Calculated properties

DFT (PBEsol) gives Ar_Ag at the 1/2⟨110⟩ edge dislocation in Ag in Fm-3m, #225 (b = 1/2⟨110⟩, line direction ⟨112⟩, slip plane (111), defect spacing of 9.9 Å along the line) a distance between Ar and its closest neighboring atom at the core of 2.91 Å, a q_Löwdin(Ar) at the dislocation core of 0.11 e, a distance r from the core center, most stable site of 4.8 Å and an excess Voronoi cell volume at its preferred segregation site in the solute-free core of 5.6 %.